First-principles data

crystal	space group	theory	remark	bulk over shear modulus	longitudinal sound speed [km/s]	transverse sound speed [km/s]	mean sound speed [km/s]	Debye temperature [K]	minimum lattice thermal conductivity [W/(m K)]
Sr₂Au₄Ga₃Sn intermetallic	P4̄m2	r2SCAN meta-GGA	metallic, and in good metals electrons carry most of the heat	3.10	3.35	1.59	1.79	189	0.46
BaGa3Cr9O19	P63mc	r²SCAN+U	-	1.95	7.52	4.15	4.63	630	1.8